A (010) slab of GeI₃Tl (Pnma) (8.6 Å thick) was studied in HSE, where its electron affinity (EA) equals 3.1 eV.

Within PBEsol+D3(BJ), a nanosheet of AsITe (P2₁/m) (4L) is found to have an electron affinity (EA) of 4.5 eV.

Within DFT-LDA, the (10-10) surface of wurtzite CdO (P63mc) (12.6 Å film) is found to have an electron affinity (EA) of 5.8 eV.

Within sX-LDA, a (100)-oriented slab of BaN₂Zr (~10 Å thick, outermost Ba replaced by Ca) is found to have an electron affinity (EA) of 1.9 eV.

A (010) slab of CdMg₂S₂Se (Cmc2₁) (3.6 Å thick) was studied in DFT-LDA, where its electron affinity (EA) equals 3.5 eV.

Within r²SCAN, a (010) slab of Al₃AsB₂P₄ (Cm) (7.1 Å thick) (remark: doubtful: the cell isn't fully relaxed) is found to have an electron affinity (EA) of 4.4 eV.

The (001) surface of InTeS (P21/c) (13.2 Å film) was studied in GGA-PBEsol, where its electron affinity (EA) equals 4.9 eV.

A (10-11) slab of calcium nitride (P-3m1) (17.8 Å thick) was studied in HSE, where its electron affinity (EA) equals 1.2 eV.

A (001) slab of foordite tin niobate (5.6 Å thick) was studied in HSE03 (remark: doubtful: the cells may differ in a second way, such as a distortion that only some of them made, so their differences needn't come from the stated change), where its electron affinity (EA) equals 3.6 eV.

The (001) surface of Sr2OPo (P4/nmm) (9.5 Å film) was studied in HISS, where its electron affinity (EA) equals 1.8 eV.

The (11-20) surface of Rb2KAt3 (P-3m1) (7.8 Å film) was studied in GGA-PBEsol, where its electron affinity (EA) equals 2.2 eV.

Within r²SCAN, the (010) surface of Rb2Cu2HfTe4 (C2/m) (8.3 Å film) is found to have an electron affinity (EA) of 2.6 eV.